Formula; Symmetry; Theory; Remark; Energy of mixing from GeTe and SnTe in the I4/mmm structure [meV/atom]
SnGe3Te4; Amm2; mBEEF; doubtful: it includes the strain energy of another functional's geometry; 14.14
Sn3GeTe4; Amm2; vdW-DF; -; 10.50